First-principles data

r2SCAN+rVV10 gives orthorhombic AgYBaTe₃ in Cmcm a maximum phonon wavenumber of 180 1/cm, a zone-center wavenumber νLO of the highest longitudinal mode of 180 1/cm, a centroid of the phonon DOS of 96 1/cm, a TD derived from the average phonon frequency of 185 K, a width of the widest forbidden frequency range between phonon bands of 0 1/cm and a zero-point energy of 17.9 meV atom⁻¹.
r²SCAN gives orthorhombic Al₂InN₃ in Cmc2₁ a maximum phonon wavenumber of 845 1/cm, a zone-center wavenumber νLO of the highest longitudinal mode of 845 1/cm, a centroid of the phonon DOS of 463 1/cm, a TD derived from the average phonon frequency of 889 K, a width of the widest forbidden frequency range between phonon bands of 37 1/cm and a zero-point energy of 86.2 meV atom⁻¹.
r²SCAN gives B2 RuAl in Pm-3m a maximum phonon wavenumber of 359 1/cm, a centroid of the phonon DOS of 239 1/cm, a TD derived from the average phonon frequency of 459 K, a width of the widest forbidden frequency range between phonon bands of 66 1/cm, a zero-point energy of 44.5 meV atom⁻¹ and a constant-volume specific heat capacity at 298 K of 0.345 J/g·K.
r²SCAN predicts that AgCd2AlO4 in I-42m (remark: may be too low, without LO-TO splitting) has a maximum phonon wavenumber of 755 1/cm.
r2SCAN+rVV10 predicts that rhombohedral Au₃Na₂RbAs₂ in R3̄m has a maximum phonon wavenumber of 246 1/cm, a zone-center wavenumber νLO of the highest longitudinal mode of 246 1/cm, a centroid of the phonon DOS of 107 1/cm, a TD derived from the average phonon frequency of 205 K, a width of the widest forbidden frequency range between phonon bands of 35 1/cm and a zero-point energy of 19.8 meV atom⁻¹.
r²SCAN gives KSi in P-43n a maximum phonon wavenumber of 494 1/cm, a centroid of the phonon DOS of 170 1/cm, a TD derived from the average phonon frequency of 325 K, a width of the widest forbidden frequency range between phonon bands of 115 1/cm, a zero-point energy of 31.6 meV atom⁻¹ and a constant-volume specific heat capacity at 298 K of 0.688 J/g·K.
r²SCAN predicts that orthorhombic Cd₂PdSr in Cmcm has a maximum phonon wavenumber of 148 1/cm, a centroid of the phonon DOS of 95 1/cm, a TD derived from the average phonon frequency of 183 K, a width of the widest forbidden frequency range between phonon bands of 0 1/cm, a zero-point energy of 17.7 meV atom⁻¹ and a constant-volume specific heat capacity at 298 K of 0.234 J/g·K.
r²SCAN predicts that monoclinic ZrSi₂O₆ in C2/c has a maximum phonon wavenumber of 1187 1/cm, a zone-center wavenumber νLO of the highest longitudinal mode of 1187 1/cm, a centroid of the phonon DOS of 499 1/cm, a TD derived from the average phonon frequency of 958 K, a width of the widest forbidden frequency range between phonon bands of 16 1/cm and a zero-point energy of 92.8 meV atom⁻¹.
r²SCAN gives GaSbO4 in P21/c a maximum phonon wavenumber of 806 1/cm, a centroid of the phonon DOS of 406 1/cm, a TD derived from the average phonon frequency of 779 K, a width of the widest forbidden frequency range between phonon bands of 0 1/cm, a zero-point energy of 75.5 meV atom⁻¹ and a constant-volume specific heat capacity at 298 K of 0.421 J/g·K.
r²SCAN gives rhombohedral RhYCa₃O₆ in R3̄c a maximum phonon wavenumber of 638 1/cm, a zone-center wavenumber νLO of the highest longitudinal mode of 638 1/cm, a centroid of the phonon DOS of 312 1/cm, a TD derived from the average phonon frequency of 599 K, a width of the widest forbidden frequency range between phonon bands of 20 1/cm and a zero-point energy of 58.1 meV atom⁻¹.
r2SCAN+U predicts that tetragonal Mo₂Y₂O₇ in I4₁/a has a maximum phonon wavenumber of 754 1/cm, a centroid of the phonon DOS of 342 1/cm, a TD derived from the average phonon frequency of 657 K, a width of the widest forbidden frequency range between phonon bands of 55 1/cm, a zero-point energy of 63.7 meV atom⁻¹ and a constant-volume specific heat capacity at 298 K of 0.444 J/g·K.
r²SCAN predicts that Ca2MgTeO6 in P21/c has a maximum phonon wavenumber of 763 1/cm, a zone-center wavenumber νLO of the highest longitudinal mode of 763 1/cm, a centroid of the phonon DOS of 368 1/cm, a TD derived from the average phonon frequency of 706 K, a width of the widest forbidden frequency range between phonon bands of 52 1/cm and a zero-point energy of 68.4 meV atom⁻¹.
r²SCAN gives Mg2OS in Pmmn a maximum phonon wavenumber of 661 1/cm, a zone-center wavenumber νLO of the highest longitudinal mode of 661 1/cm, a centroid of the phonon DOS of 312 1/cm, a TD derived from the average phonon frequency of 599 K, a width of the widest forbidden frequency range between phonon bands of 0 1/cm and a zero-point energy of 58.1 meV atom⁻¹.
r²SCAN gives lacunar spinel Mo₄GaSe₈ (remark: has imaginary modes; may be too low, without LO-TO splitting) a maximum phonon wavenumber of 344 1/cm.
r2SCAN+rVV10 gives orthorhombic C₄H₈ClLiO₂ in P2₁2₁2₁ a maximum phonon wavenumber of 3117 1/cm, a centroid of the phonon DOS of 1164 1/cm, a TD derived from the average phonon frequency of 2233 K, a width of the widest forbidden frequency range between phonon bands of 1502 1/cm, a zero-point energy of 216.5 meV atom⁻¹ and a constant-volume specific heat capacity at 298 K of 1.13 J/g·K.
r²SCAN predicts that monoclinic IrLiK₃O₄ in C2/c has a maximum phonon wavenumber of 716 1/cm, a centroid of the phonon DOS of 285 1/cm, a TD derived from the average phonon frequency of 547 K, a width of the widest forbidden frequency range between phonon bands of 48 1/cm, a zero-point energy of 53.0 meV atom⁻¹ and a constant-volume specific heat capacity at 298 K of 0.486 J/g·K.